First-principles data

We ran r²SCAN on an O atom (bonded to 2 In, 1 Ga and 1 Zn; to 2 In and 1 Ga without the defect; 3.41 Å from the defect) at interstitial H (charge -1; as a hydroxyl; nearest metals Ga at 2.4 Å, In at 2.8 Å, In at 2.8 Å, Ga at 2.9 Å and Zn at 2.9 Å) in reduced-density amorphous InGaZnO4 (ρ = 5.53 g cm⁻³) (remark: such values missed their lab check; a learned potential made the glass; it may ionize in a larger cell; metals trap two of the electrons, and in HSE06 such forms are almost never as stable as charge +1; includes a lasting rearrangement of the glass) and found that its quadrupole coupling C_Q of ¹⁷O is 4.05 MHz and its field-gradient asymmetry η is 0.41. When one CH4 molecule in PSG with a 1:8 P:Si atomic ratio (modeled as Si32P4O74) (at one cell's lowest site, centred 3.27 Å from the nearest atom of the undisturbed glass, closest contact H to O 2.67 Å) is calculated with r²SCAN on r²SCAN+rVV10 geometries (remark: not checked against measurements; the glass is a bond-switching model), the solution energy (from the free gas, negative if bound) is -0.09 eV.